Calculated properties

Within r2SCAN meta-GGA, KTl₂AgF₈ (Pmmm) is found to have an average Bader charge of K of 0.89 e, an average Bader charge of Tl of 1.97 e, an average Bader charge of Ag of 0.83 e and an average Bader charge of F of -0.71 e.
C₁₀H₁₀Br₄Cl₂N₂O₂U (P1̄) was studied in r2SCAN+rVV10, where its E_form equals -0.53 eV atom⁻¹.
Within r2SCAN+U, ScIn₂VO₆ (R3) is found to have a Bader volume averaged over Sc sites of 8.4 Å³, a Bader volume averaged over In sites of 12.1 Å³, a Bader volume averaged over V sites of 8.1 Å³ and a Bader volume averaged over O sites of 12.9 Å³.
The 189Os Mössbauer spectrum of Ta6Mo2Os (C2/m) was studied in r2SCAN meta-GGA, where its isomer shift δ at the Os site referred to the iridium-189 source equals -1.08 mm/s.